Relaxed structures from a DFT study of the reaction O-H* + SiMe(NMe2)3 → O-SiMe(NMe2)2* + HNMe2 (first ligand exchange) on hydroxylated α-Al2O3(0001), with 15.3 bridging OH per nm²

They can include metastable forms, forms that only their symmetry keeps from distorting, and reference structures, such as a clean host or a free molecule. Many lattices were held, and may come from another functional. Learned potentials proposed many of the starting structures, and made any amorphous part.

A free molecule (7 C, 21 H, 3 N and 1 Si atoms), relaxed in r2SCAN+rVV10:
32
pbc="F F F"
Si -0.466 -0.237 -0.132
C -2.084 -1.052 -0.581
H -2.326 -1.866 0.108
H -2.053 -1.475 -1.589
H -2.914 -0.341 -0.552
C 0.76 -2.686 0.294
N 0.811 -1.376 -0.317
C 2.139 -1.018 -0.763
H 1.085 -3.465 -0.41
H 1.411 -2.757 1.182
H -0.257 -2.925 0.612
H 2.509 -1.732 -1.513
H 2.869 -1.009 0.064
H 2.13 -0.025 -1.216
C -0.273 1.001 -2.61
N -0.197 1.111 -1.169
C 0.439 2.333 -0.729
H -0.855 1.829 -3.04
H 0.723 1.021 -3.082
H -0.757 0.066 -2.901
H 1.475 2.421 -1.1
H -0.111 3.214 -1.091
H 0.466 2.373 0.361
C -1.617 1.124 1.995
N -0.536 0.297 1.503
C 0.609 0.285 2.386
H -1.311 2.176 2.12
H -1.973 0.769 2.973
H -2.462 1.106 1.304
H 1.034 1.292 2.536
H 0.336 -0.101 3.379
H 1.394 -0.355 1.978

A slab (49 Al, 7 C, 42 H, 3 N, 84 O and 1 Si atoms), relaxed in r2SCAN+rVV10 with the first 35 atoms held:
186
Lattice="12.5758 0 0 -6.2879 10.891 0 0 0 27.5" pbc="T T F"
Al 0.001 0 6
Al 8.085 1.556 6
Al 3.594 3.112 6
Al -0.897 4.668 6
Al 7.187 6.224 6
Al 2.696 7.78 6
Al -1.796 9.335 6
O 11.002 0.59 6.137
O 1.299 1.069 6.137
O 3.871 1.453 6.137
O 6.511 2.146 6.137
O 9.383 2.625 6.137
O -0.621 3.009 6.137
O 2.019 3.702 6.137
O 4.892 4.181 6.137
O 7.464 4.565 6.137
O -2.472 5.258 6.137
O 0.401 5.737 6.137
O 2.972 6.121 6.137
O 5.612 6.814 6.137
O -4.091 7.293 6.137
O -1.519 7.677 6.137
O 1.121 8.369 6.137
O 3.994 8.848 6.137
O 6.565 9.233 6.137
O -3.37 9.925 6.137
O -0.498 10.404 6.137
O 2.074 10.788 6.137
Al 5.39 1.038 7.002
Al 0.899 2.594 7.002
Al 8.984 4.149 7.002
Al 4.492 5.705 7.002
Al 0.001 7.261 7.002
Al -4.49 8.817 7.002
Al 3.594 10.373 7.002
Al 2.695 0.519 7.28
Al 10.781 2.074 7.28
Al 6.288 3.633 7.279
Al 1.799 5.187 7.28
Al -2.694 6.742 7.278
Al 5.389 8.299 7.282
Al 0.9 9.853 7.279
O 4.277 0.067 8.279
O 6.786 0.56 8.279
O 9.597 0.931 8.277
O -0.213 1.621 8.281
O 2.299 2.114 8.281
O 5.106 2.488 8.28
O 7.868 3.18 8.277
O 10.383 3.67 8.274
O 0.62 4.041 8.278
O 3.376 4.733 8.278
O 5.888 5.226 8.276
O 8.701 5.6 8.274
O -1.111 6.289 8.279
O 1.397 6.783 8.277
O 4.206 7.155 8.279
O 6.971 7.848 8.278
O -3.092 8.339 8.273
O -0.282 8.712 8.277
O 2.477 9.404 8.28
O 4.99 9.895 8.277
O -4.773 10.268 8.28
Al 8.086 1.558 9.144
Al -0.891 4.663 9.144
Al 7.184 6.223 9.147
Al -1.795 9.334 9.141
Al 3.594 3.116 9.154
Al 2.695 7.778 9.159
Al 6.288 10.888 9.157
Al 5.391 1.043 9.604
Al 0.904 2.59 9.611
Al 8.981 4.153 9.6
Al 4.484 5.712 9.614
Al 0.006 7.254 9.605
Al -4.5 8.82 9.607
Al 3.59 10.371 9.61
O 9.202 2.519 10.448
O 8.352 0.13 10.466
O 11.186 0.479 10.466
O 1.114 0.963 10.473
O 3.875 1.664 10.467
O 6.692 2.047 10.468
O -0.615 3.228 10.46
O 2.208 3.579 10.481
O 4.698 4.079 10.462
O 7.469 4.802 10.45
O -2.283 5.14 10.455
O 0.219 5.623 10.464
O 2.958 6.332 10.463
O 5.801 6.708 10.461
O 8.311 7.188 10.451
O -1.518 7.896 10.453
O 1.305 8.254 10.462
O 3.797 8.746 10.459
O 6.561 9.46 10.461
O -3.185 9.808 10.464
O -0.688 10.3 10.467
Al 2.696 0.512 11.385
Al 10.783 2.068 11.377
Al 6.292 3.679 11.39
Al 1.798 5.172 11.408
Al -2.688 6.728 11.37
Al 5.382 8.297 11.408
Al 0.901 9.847 11.366
Al 12.552 0.01 11.733
Al 8.074 1.603 11.698
Al 3.613 3.112 11.721
Al -0.914 4.674 11.704
Al 7.19 6.27 11.713
Al 2.691 7.795 11.732
Al -1.829 9.32 11.702
O 6.887 0.505 12.614
O 9.59 1.103 12.564
O -0.426 1.541 12.632
O 2.499 1.98 12.635
O 5.156 2.776 12.619
O 7.679 3.123 12.6
O 10.526 3.547 12.587
H 8.431 3.74 12.638
O 0.597 4.233 12.62
O 3.193 4.645 12.601
O 6.04 5.171 12.573
O 8.723 5.762 12.559
O -1.308 6.211 12.6
H 4.418 6.429 12.641
O 1.543 6.671 12.604
H -0.541 6.811 12.587
O 4.223 7.38 12.599
O 6.791 7.787 12.606
O -2.941 8.198 12.6
H 7.528 8.42 12.627
O -0.275 8.893 12.554
O 2.249 9.339 12.613
O 5.116 9.781 12.586
O -4.761 10.436 12.566
O -2.227 10.823 12.647
H 4.902 0.407 12.653
H 0.32 2.167 12.66
H 3.019 9.936 12.651
H 5.596 1.946 12.835
H 7.289 0.213 13.439
H 2.94 1.663 13.43
H -1.64 3.257 13.406
H 6.302 4.82 13.428
H -2.538 7.916 13.426
H 5.369 9.415 13.437
H 9.753 1.387 13.464
H 2.939 4.515 13.529
H 0.639 4.602 13.515
H 8.846 6.064 13.46
H 1.861 6.472 13.488
H -0.09 9.115 13.467
H -4.61 10.683 13.479
H 4.736 3.544 14.712
H -1.55 5.111 14.684
H 4.486 5.93 14.753
H -0.223 7.096 14.791
H 1.043 2.181 15.375
H -0.962 3.586 15.379
C -1.018 4.667 15.532
H 3.593 2.503 15.553
C 4.098 3.469 15.599
N 3.132 4.566 15.616
N 0.32 5.245 15.622
C 3.833 5.848 15.627
H 3.135 6.686 15.585
C 0.227 6.699 15.708
H 1.21 7.155 15.834
C 1.156 2.575 16.392
Si 1.604 4.386 16.422
H -1.614 4.846 16.443
H 4.746 3.47 16.492
H 4.452 5.975 16.529
H -0.395 7.021 16.559
H 1.916 1.981 16.909
H 0.214 2.408 16.923
N 1.758 5.055 18.005
H 3.797 4.589 18.18
H -0.292 5.467 18.191
C 2.949 4.867 18.808
C 0.599 5.371 18.814
H 3.214 5.792 19.341
H 0.74 6.322 19.349
H 2.816 4.078 19.567
H 0.398 4.596 19.572

A slab (49 Al, 7 C, 42 H, 3 N, 84 O and 1 Si atoms), relaxed in r2SCAN+rVV10 with the first 35 atoms held:
186
Lattice="12.5758 0 0 -6.2879 10.891 0 0 0 27.5" pbc="T T F"
Al 0.001 0 6
Al 8.085 1.556 6
Al 3.594 3.112 6
Al -0.897 4.668 6
Al 7.187 6.224 6
Al 2.696 7.78 6
Al -1.796 9.335 6
O 11.002 0.59 6.137
O 1.299 1.069 6.137
O 3.871 1.453 6.137
O 6.511 2.146 6.137
O 9.383 2.625 6.137
O -0.621 3.009 6.137
O 2.019 3.702 6.137
O 4.892 4.181 6.137
O 7.464 4.565 6.137
O -2.472 5.258 6.137
O 0.401 5.737 6.137
O 2.972 6.121 6.137
O 5.612 6.814 6.137
O -4.091 7.293 6.137
O -1.519 7.677 6.137
O 1.121 8.369 6.137
O 3.994 8.848 6.137
O 6.565 9.233 6.137
O -3.37 9.925 6.137
O -0.498 10.404 6.137
O 2.074 10.788 6.137
Al 5.39 1.038 7.002
Al 0.899 2.594 7.002
Al 8.984 4.149 7.002
Al 4.492 5.705 7.002
Al 0.001 7.261 7.002
Al -4.49 8.817 7.002
Al 3.594 10.373 7.002
Al 2.695 0.519 7.279
Al 10.781 2.074 7.279
Al 6.288 3.633 7.278
Al 1.799 5.187 7.28
Al -2.694 6.742 7.277
Al 5.389 8.299 7.282
Al 0.9 9.853 7.279
O 4.277 0.067 8.278
O 6.787 0.561 8.28
O 9.597 0.931 8.279
O -0.215 1.621 8.281
O 2.299 2.113 8.28
O 5.106 2.488 8.279
O 7.869 3.179 8.278
O 10.383 3.669 8.274
O 0.619 4.04 8.277
O 3.376 4.734 8.278
O 5.887 5.226 8.275
O 8.701 5.6 8.273
O -1.112 6.289 8.279
O 1.398 6.783 8.278
O 4.206 7.155 8.279
O 6.972 7.847 8.277
O -3.091 8.339 8.273
O -0.282 8.713 8.277
O 2.476 9.404 8.283
O 4.989 9.895 8.278
O -4.774 10.267 8.279
Al 8.086 1.559 9.145
Al -0.892 4.663 9.144
Al 7.184 6.222 9.146
Al -1.795 9.334 9.14
Al 3.593 3.116 9.152
Al 2.696 7.778 9.162
Al 6.287 10.887 9.157
Al 5.392 1.044 9.604
Al 0.903 2.589 9.611
Al 8.981 4.153 9.6
Al 4.486 5.711 9.614
Al 0.006 7.253 9.606
Al -4.501 8.819 9.606
Al 3.589 10.37 9.611
O 7.469 4.802 10.447
O 8.352 0.132 10.468
O 11.183 0.477 10.469
O 1.111 0.96 10.468
O 3.877 1.663 10.468
O 6.689 2.049 10.474
O 9.203 2.521 10.452
O -0.616 3.227 10.465
O 2.208 3.58 10.475
O 4.698 4.076 10.461
O -2.283 5.138 10.455
O 0.217 5.62 10.461
O 2.961 6.332 10.463
O 5.801 6.71 10.458
O 8.312 7.189 10.451
O -1.515 7.896 10.456
O 1.302 8.254 10.466
O 3.795 8.744 10.464
O 6.559 9.458 10.462
O -3.186 9.807 10.461
O -0.688 10.303 10.467
Al 2.692 0.51 11.38
Al 10.785 2.066 11.383
Al 6.29 3.682 11.393
Al 1.802 5.174 11.403
Al -2.687 6.728 11.372
Al 5.379 8.292 11.412
Al 0.901 9.848 11.365
Al 12.548 0.004 11.732
Al 8.074 1.606 11.7
Al 3.613 3.109 11.718
Al -0.92 4.675 11.703
Al 7.193 6.274 11.709
Al 2.687 7.787 11.742
Al -1.83 9.322 11.7
H 4.886 0.425 12.647
O 6.891 0.508 12.62
O 9.59 1.106 12.569
O -0.424 1.534 12.631
O 2.475 1.98 12.606
O 5.147 2.783 12.643
O 7.676 3.126 12.602
O -2.043 3.548 12.603
H 8.424 3.748 12.638
O 0.598 4.224 12.615
O 3.192 4.639 12.597
O 6.039 5.178 12.556
O 8.722 5.759 12.552
O -1.311 6.204 12.602
O 1.54 6.661 12.597
H -0.543 6.803 12.596
O 4.221 7.378 12.612
O 6.791 7.787 12.607
O -2.938 8.197 12.6
H 7.527 8.421 12.625
O -0.279 8.908 12.569
O 2.252 9.34 12.613
O 5.113 9.778 12.588
H 3.025 9.933 12.644
O -4.764 10.431 12.563
O -2.234 10.825 12.645
H 0.331 2.149 12.657
H 4.415 6.427 12.667
H 5.597 1.955 12.843
H 7.311 0.222 13.439
H 2.864 1.683 13.433
H -1.626 3.259 13.421
H 6.288 4.848 13.421
H -2.531 7.909 13.422
H 5.373 9.41 13.437
H 9.753 1.4 13.466
H 2.968 4.478 13.528
H 0.668 4.643 13.477
H 8.86 6.029 13.461
H 1.788 6.464 13.513
H -0.143 9.235 13.459
H -4.61 10.679 13.476
H -0.005 7.446 14.62
H 5.182 4.165 14.85
H 4.076 2.281 14.915
H 2.326 8.157 14.892
H 4.441 5.747 15.095
H -0.537 5.871 15.168
H 0.225 3.341 15.32
C 0.083 6.726 15.439
C 4.542 4.746 15.521
H 2.447 2.12 15.617
N 3.243 4.074 15.595
N 1.483 6.35 15.605
C 3.408 2.629 15.713
C 2.306 7.547 15.805
H 3.332 7.278 16.057
C 0.461 3.7 16.328
H -0.336 7.192 16.348
Si 1.92 4.866 16.395
H 5.044 4.824 16.498
H 1.913 8.168 16.626
H 3.862 2.316 16.667
H -0.435 4.17 16.745
H 0.67 2.82 16.945
N 2.401 5.274 18
H 3.902 3.819 18.175
H 0.906 6.737 18.178
C 3.284 4.458 18.805
C 1.588 6.161 18.807
H 3.957 5.089 19.403
H 2.213 6.875 19.363
H 2.733 3.811 19.509
H 0.982 5.61 19.545

A slab (49 Al, 7 C, 42 H, 3 N, 84 O and 1 Si atoms), relaxed in r2SCAN+rVV10 with the first 35 atoms held:
186
Lattice="12.5758 0 0 -6.2879 10.891 0 0 0 27.5" pbc="T T F"
Al 0.001 0 6
Al 8.085 1.556 6
Al 3.594 3.112 6
Al -0.897 4.668 6
Al 7.187 6.224 6
Al 2.696 7.78 6
Al -1.796 9.335 6
O 11.002 0.59 6.137
O 1.299 1.069 6.137
O 3.871 1.453 6.137
O 6.511 2.146 6.137
O 9.383 2.625 6.137
O -0.621 3.009 6.137
O 2.019 3.702 6.137
O 4.892 4.181 6.137
O 7.464 4.565 6.137
O -2.472 5.258 6.137
O 0.401 5.737 6.137
O 2.972 6.121 6.137
O 5.612 6.814 6.137
O -4.091 7.293 6.137
O -1.519 7.677 6.137
O 1.121 8.369 6.137
O 3.994 8.848 6.137
O 6.565 9.233 6.137
O -3.37 9.925 6.137
O -0.498 10.404 6.137
O 2.074 10.788 6.137
Al 5.39 1.038 7.002
Al 0.899 2.594 7.002
Al 8.984 4.149 7.002
Al 4.492 5.705 7.002
Al 0.001 7.261 7.002
Al -4.49 8.817 7.002
Al 3.594 10.373 7.002
Al 2.696 0.519 7.281
Al 10.781 2.074 7.279
Al 6.288 3.632 7.28
Al 1.8 5.186 7.281
Al -2.695 6.742 7.277
Al 5.39 8.299 7.28
Al 0.899 9.854 7.277
O 4.277 0.068 8.278
O 6.786 0.561 8.28
O 9.597 0.931 8.277
O -0.214 1.622 8.278
O 2.299 2.121 8.293
O 5.109 2.489 8.282
O 7.868 3.178 8.278
O 10.382 3.669 8.274
O 0.623 4.04 8.284
O 3.376 4.729 8.284
O 5.886 5.222 8.278
O 8.699 5.598 8.275
O -1.114 6.288 8.276
O 1.398 6.78 8.276
O 4.203 7.153 8.275
O 6.974 7.847 8.273
O -3.091 8.338 8.272
O -0.283 8.711 8.275
O 2.477 9.404 8.276
O 4.99 9.895 8.275
O -4.772 10.268 8.276
Al 8.086 1.558 9.144
Al -0.896 4.663 9.144
Al -1.795 9.334 9.141
Al 0.001 -0.001 9.151
Al 3.604 3.114 9.167
Al 7.183 6.223 9.151
Al 2.695 7.779 9.151
Al 5.393 1.044 9.607
Al 0.906 2.594 9.617
Al 8.975 4.152 9.603
Al 4.49 5.705 9.613
Al 0.002 7.254 9.602
Al -4.498 8.813 9.603
Al 3.589 10.371 9.606
O 0.204 5.617 10.448
O 5.804 6.722 10.436
O 1.308 8.255 10.447
O 8.35 0.128 10.461
O 11.186 0.474 10.462
O 1.111 0.959 10.46
O 3.877 1.668 10.466
O 6.689 2.048 10.481
O 9.202 2.518 10.451
O -0.618 3.224 10.464
O 2.21 3.598 10.522
O 4.682 4.076 10.485
O 7.464 4.795 10.456
O -2.288 5.136 10.458
O 2.968 6.316 10.471
O 8.311 7.185 10.453
O -1.517 7.892 10.455
O 3.796 8.741 10.453
O 6.562 9.459 10.453
O -3.183 9.803 10.457
O -0.688 10.298 10.466
Al 2.697 0.504 11.366
Al 10.785 2.061 11.38
Al 6.29 3.677 11.422
Al 1.773 5.188 11.395
Al -2.689 6.725 11.377
Al 5.387 8.3 11.385
Al 0.902 9.844 11.361
Al 12.554 0.003 11.725
Al 8.078 1.596 11.697
Al -0.933 4.67 11.705
Al 7.188 6.261 11.72
Al 2.684 7.784 11.723
Al -1.826 9.315 11.704
Al 3.603 3.118 11.752
O 9.598 1.087 12.55
O 6.026 5.168 12.509
O 8.726 5.752 12.549
H 4.469 6.417 12.535
O 1.529 6.655 12.541
O -4.761 10.417 12.549
O 6.892 0.497 12.613
O -0.422 1.529 12.627
O 2.462 1.955 12.574
O 7.686 3.104 12.621
O 10.532 3.537 12.605
H 8.409 3.757 12.64
O 0.596 4.229 12.603
O -1.306 6.201 12.614
H -0.54 6.804 12.598
O 4.229 7.359 12.581
O 6.785 7.786 12.599
O -2.938 8.193 12.601
H 7.527 8.414 12.617
O -0.269 8.89 12.551
O 2.258 9.329 12.604
O 5.117 9.773 12.583
H 3.026 9.929 12.633
O -2.233 10.819 12.643
H 4.893 0.407 12.652
H 0.333 2.143 12.653
O 5.139 2.769 12.656
H 5.584 1.936 12.848
O 3.195 4.582 12.829
H 7.292 0.198 13.437
H 2.817 1.649 13.411
H -1.633 3.241 13.423
H 5.788 4.979 13.442
H -2.537 7.901 13.425
H 5.408 9.41 13.425
H 9.77 1.337 13.458
H 0.641 4.658 13.462
H 8.864 5.991 13.466
H 1.723 6.399 13.468
H -0.085 9.103 13.466
H -4.59 10.63 13.467
Si 3.33 4.628 14.466
H 8.369 2.482 14.658
H 5.124 7.04 14.724
H 3.223 7.638 14.717
H 1.841 2.685 14.984
N 4.965 4.953 15.007
H 8.703 0.004 15.06
H 3.547 2.226 15.091
N 2.181 5.831 15.074
H 10.732 1.62 15.157
H 5.52 2.925 15.238
C 2.831 3.026 15.297
H 6.566 6.258 15.336
H 1.584 7.827 15.322
C 5.471 6.265 15.405
C 2.496 7.221 15.411
H 7.122 0.69 15.551
N 8.657 2.106 15.561
H 10.368 3.304 15.632
H 6.779 4.083 15.607
H 0.717 4.385 15.608
C 8.203 0.739 15.723
C 5.705 3.895 15.697
H 0.178 6.068 15.669
C 10.08 2.26 15.788
C 1.029 5.399 15.861
H 2.82 3.166 16.383
H 5.205 6.525 16.441
H 2.866 7.323 16.442
H 8.383 0.41 16.752
H 10.31 2.005 16.828
H 5.465 3.838 16.771
H 1.236 5.424 16.942

A slab (49 Al, 7 C, 42 H, 3 N, 84 O and 1 Si atoms), relaxed in r2SCAN+rVV10 with the first 35 atoms held:
186
Lattice="12.5758 0 0 -6.2879 10.891 0 0 0 27.5" pbc="T T F"
Al 0.001 0 6
Al 8.085 1.556 6
Al 3.594 3.112 6
Al -0.897 4.668 6
Al 7.187 6.224 6
Al 2.696 7.78 6
Al -1.796 9.335 6
O 11.002 0.59 6.137
O 1.299 1.069 6.137
O 3.871 1.453 6.137
O 6.511 2.146 6.137
O 9.383 2.625 6.137
O -0.621 3.009 6.137
O 2.019 3.702 6.137
O 4.892 4.181 6.137
O 7.464 4.565 6.137
O -2.472 5.258 6.137
O 0.401 5.737 6.137
O 2.972 6.121 6.137
O 5.612 6.814 6.137
O -4.091 7.293 6.137
O -1.519 7.677 6.137
O 1.121 8.369 6.137
O 3.994 8.848 6.137
O 6.565 9.233 6.137
O -3.37 9.925 6.137
O -0.498 10.404 6.137
O 2.074 10.788 6.137
Al 5.39 1.038 7.002
Al 0.899 2.594 7.002
Al 8.984 4.149 7.002
Al 4.492 5.705 7.002
Al 0.001 7.261 7.002
Al -4.49 8.817 7.002
Al 3.594 10.373 7.002
Al 2.695 0.519 7.281
Al 10.781 2.074 7.279
Al 6.288 3.632 7.279
Al 1.8 5.186 7.281
Al -2.695 6.742 7.277
Al 5.39 8.299 7.28
Al 0.9 9.854 7.278
O 4.278 0.067 8.279
O 6.787 0.561 8.281
O 9.596 0.931 8.278
O -0.214 1.622 8.277
O 2.299 2.12 8.292
O 5.109 2.489 8.282
O 7.868 3.178 8.278
O 10.382 3.669 8.273
O 0.623 4.04 8.282
O 3.376 4.729 8.283
O 5.885 5.222 8.278
O 8.699 5.599 8.274
O -1.114 6.289 8.275
O 1.398 6.78 8.276
O 4.203 7.153 8.276
O 6.974 7.847 8.274
O -3.091 8.337 8.273
O -0.283 8.712 8.276
O 2.477 9.404 8.277
O 4.99 9.894 8.275
O -4.772 10.268 8.276
Al 8.085 1.558 9.146
Al -0.895 4.663 9.14
Al -1.795 9.333 9.142
Al 0.001 -0.001 9.151
Al 3.603 3.113 9.166
Al 7.183 6.223 9.151
Al 2.695 7.779 9.153
Al 5.393 1.043 9.608
Al 0.906 2.594 9.616
Al 8.974 4.152 9.601
Al 4.489 5.705 9.613
Al 0.003 7.256 9.602
Al -4.498 8.813 9.603
Al 3.589 10.371 9.607
O 9.203 2.518 10.449
O 0.204 5.618 10.448
O 5.803 6.721 10.437
O 1.309 8.256 10.449
O 8.352 0.129 10.466
O 11.185 0.474 10.463
O 1.111 0.958 10.459
O 3.877 1.667 10.465
O 6.689 2.046 10.481
O -0.617 3.225 10.459
O 2.21 3.597 10.521
O 4.681 4.075 10.483
O 7.463 4.796 10.454
O -2.288 5.137 10.455
O 2.967 6.315 10.472
O 8.309 7.185 10.455
O -1.518 7.892 10.455
O 3.795 8.741 10.453
O 6.561 9.459 10.452
O -3.182 9.802 10.457
O -0.687 10.299 10.47
Al 2.696 0.503 11.365
Al 10.786 2.063 11.377
Al 6.286 3.677 11.417
Al 1.774 5.187 11.396
Al -2.691 6.725 11.378
Al 5.386 8.299 11.385
Al 0.904 9.845 11.366
Al 12.552 0.003 11.726
Al 8.08 1.6 11.7
Al -0.931 4.673 11.698
Al 7.184 6.261 11.721
Al 2.684 7.784 11.726
Al -1.826 9.315 11.706
Al 3.602 3.116 11.751
O 6.019 5.168 12.509
O 8.723 5.75 12.55
H 4.473 6.417 12.538
O 1.53 6.653 12.543
O -4.762 10.416 12.549
O 6.898 0.503 12.624
O 9.6 1.096 12.558
O -0.419 1.531 12.624
O 2.46 1.954 12.57
H 0.338 2.142 12.647
O 7.689 3.119 12.606
O -2.041 3.54 12.596
H 8.402 3.783 12.594
O 0.593 4.228 12.601
O -1.308 6.2 12.614
H -0.543 6.804 12.598
O 4.23 7.359 12.582
O 6.784 7.785 12.599
O -2.94 8.192 12.6
H 7.526 8.413 12.617
O -0.269 8.892 12.552
O 2.259 9.329 12.608
O 5.115 9.773 12.581
H 3.029 9.926 12.641
O -2.236 10.817 12.645
H 4.888 0.408 12.661
O 5.14 2.767 12.654
H 5.588 1.935 12.847
O 3.191 4.578 12.829
H 7.308 0.208 13.445
H 2.81 1.649 13.41
H -1.616 3.248 13.408
H 5.795 4.961 13.442
H -2.55 7.902 13.429
H 5.403 9.406 13.422
H 9.776 1.363 13.462
H 0.634 4.657 13.459
H 8.859 5.98 13.47
H 1.729 6.395 13.47
H -0.082 9.087 13.47
H -4.592 10.63 13.466
Si 3.317 4.613 14.466
H 8.705 3.031 14.554
H 5.161 7.002 14.711
H 3.244 7.612 14.745
H 1.807 2.683 14.966
N 4.954 4.922 15.013
H 3.507 2.204 15.095
N 2.173 5.818 15.077
H 11.023 2.239 15.245
H 9.009 0.645 15.327
H 5.477 2.892 15.257
C 2.797 3.013 15.289
H 1.594 7.823 15.31
C 5.477 6.229 15.41
H 6.573 6.197 15.371
C 2.495 7.204 15.422
N 8.952 2.796 15.513
H -1.905 3.977 15.473
H 7.408 1.398 15.569
H 0.692 4.378 15.579
H 0.148 6.062 15.596
C 5.649 3.855 15.737
H 6.728 4.037 15.71
C 8.467 1.469 15.834
C 10.368 2.968 15.766
C 0.993 5.397 15.828
H 2.775 3.153 16.375
H 5.189 6.509 16.434
H 2.84 7.302 16.461
H 10.567 2.86 16.838
H 5.345 3.789 16.795
H 8.555 1.289 16.911
H 1.156 5.435 16.916

A slab (49 Al, 7 C, 42 H, 3 N, 84 O and 1 Si atoms), relaxed in r2SCAN+rVV10 with the first 35 atoms held:
186
Lattice="12.5758 0 0 -6.2879 10.891 0 0 0 27.5" pbc="T T F"
Al 0.001 0 6
Al 8.085 1.556 6
Al 3.594 3.112 6
Al -0.897 4.668 6
Al 7.187 6.224 6
Al 2.696 7.78 6
Al -1.796 9.335 6
O 11.002 0.59 6.137
O 1.299 1.069 6.137
O 3.871 1.453 6.137
O 6.511 2.146 6.137
O 9.383 2.625 6.137
O -0.621 3.009 6.137
O 2.019 3.702 6.137
O 4.892 4.181 6.137
O 7.464 4.565 6.137
O -2.472 5.258 6.137
O 0.401 5.737 6.137
O 2.972 6.121 6.137
O 5.612 6.814 6.137
O -4.091 7.293 6.137
O -1.519 7.677 6.137
O 1.121 8.369 6.137
O 3.994 8.848 6.137
O 6.565 9.233 6.137
O -3.37 9.925 6.137
O -0.498 10.404 6.137
O 2.074 10.789 6.137
Al 5.391 1.038 7.002
Al 0.899 2.594 7.002
Al 8.984 4.149 7.002
Al 4.492 5.705 7.002
Al 0.001 7.261 7.002
Al -4.491 8.817 7.002
Al 3.594 10.373 7.002
Al 2.696 0.519 7.279
Al 10.78 2.075 7.279
Al 6.288 3.631 7.279
Al 1.798 5.187 7.278
Al -2.694 6.742 7.279
Al 5.391 8.298 7.279
Al 0.899 9.855 7.278
O 4.275 0.066 8.279
O 6.788 0.56 8.277
O 9.6 0.932 8.277
O -0.215 1.622 8.28
O 2.296 2.115 8.277
O 5.107 2.487 8.277
O 7.868 3.178 8.279
O 10.38 3.671 8.276
O 0.615 4.043 8.277
O 3.376 4.734 8.278
O 5.889 5.227 8.276
O 8.7 5.599 8.278
O -1.114 6.29 8.278
O 1.398 6.782 8.276
O 4.21 7.155 8.277
O 6.971 7.846 8.281
O -3.094 8.338 8.277
O -0.282 8.711 8.276
O 2.48 9.402 8.278
O 4.992 9.894 8.278
O -4.774 10.267 8.278
Al 8.086 1.554 9.15
Al 3.595 3.111 9.15
Al -0.897 4.666 9.147
Al 2.697 7.778 9.147
Al -1.795 9.334 9.148
Al 7.187 6.222 9.153
Al -6.285 10.89 9.151
Al 5.387 1.039 9.608
Al 0.896 2.593 9.607
Al 8.978 4.151 9.608
Al 4.49 5.704 9.606
Al -0.002 7.262 9.605
Al -4.492 8.818 9.608
Al 3.593 10.374 9.606
O 8.363 0.123 10.455
O 11.189 0.478 10.465
O 1.113 0.966 10.467
O 3.868 1.676 10.462
O 6.692 2.033 10.469
O 9.196 2.52 10.462
O -0.624 3.233 10.459
O 2.2 3.587 10.466
O 4.703 4.072 10.456
O 7.461 4.788 10.462
O -2.288 5.145 10.463
O 0.212 5.632 10.459
O 2.97 6.347 10.458
O 5.797 6.701 10.467
O 8.297 7.187 10.465
O -1.521 7.9 10.458
O 1.307 8.258 10.46
O 3.808 8.744 10.462
O 6.566 9.457 10.464
O -3.188 9.812 10.468
O -0.683 10.296 10.457
Al 2.696 0.519 11.394
Al 10.782 2.073 11.383
Al 6.283 3.626 11.395
Al 1.796 5.185 11.378
Al -2.694 6.742 11.381
Al 5.393 8.296 11.383
Al 0.902 9.854 11.375
Al 12.556 0.021 11.718
Al 8.065 1.58 11.716
Al 3.572 3.125 11.715
Al -0.923 4.687 11.712
Al 7.166 6.238 11.722
Al 2.674 7.8 11.713
Al -1.815 9.354 11.713
O 6.945 0.438 12.594
H 4.815 0.62 12.63
O 9.607 1.098 12.562
O -0.422 1.542 12.628
O 2.468 1.995 12.632
O 5.106 2.679 12.586
O 7.664 3.096 12.628
O -2.043 3.553 12.605
H 8.415 3.715 12.648
O 0.617 4.218 12.565
O 3.176 4.664 12.601
O 6.036 5.109 12.594
H 3.937 5.273 12.605
O 8.71 5.767 12.564
O -1.319 6.209 12.621
O 1.546 6.668 12.602
H -0.563 6.823 12.635
O 4.212 7.326 12.566
O 6.763 7.761 12.63
O -2.935 8.222 12.61
O -0.271 8.876 12.555
O 2.273 9.32 12.622
O 5.146 9.775 12.608
H 3.026 9.937 12.643
O -4.772 10.443 12.581
O -2.212 10.876 12.61
H 0.333 2.158 12.654
H 7.517 8.377 12.658
H 7.347 0.147 13.417
H -1.635 3.265 13.427
H 6.373 4.79 13.436
H 1.941 6.383 13.431
H -2.519 7.917 13.421
H 5.56 9.486 13.426
H 9.772 1.365 13.466
H 2.912 1.736 13.453
H 5.189 3.001 13.493
H 0.734 4.509 13.471
H 8.874 6.031 13.47
H 4.367 7.623 13.464
H -0.081 9.112 13.463
H -4.635 10.786 13.466
H 2.31 3.882 14.563
H 5.274 0.062 14.691
H 3.915 5.545 14.844
H 6.025 1.626 14.987
H 5.612 5.96 15.051
H -3.214 10.536 15.13
C 5.359 0.876 15.417
C 4.763 5.452 15.523
C 2.177 3.707 15.635
N 4.035 1.429 15.654
N 5.076 4.041 15.749
H 1.352 3.002 15.775
C 3.066 0.383 15.944
H 7.171 4.277 15.903
H 2.058 0.801 16.03
H 1.894 4.649 16.113
H 5.824 0.471 16.335
Si 3.768 3.012 16.295
C 6.322 3.924 16.504
H 4.54 5.991 16.461
H 6.522 2.885 16.776
H -3.008 10.735 16.882
H 6.3 4.515 17.435
N 3.676 2.903 18.019
H 4.681 1.068 18.157
H 2.746 4.776 18.228
C 4.401 1.913 18.786
C 3.3 4.047 18.824
H 5.323 2.323 19.233
H 4.176 4.561 19.256
H 3.784 1.529 19.612
H 2.656 3.743 19.661
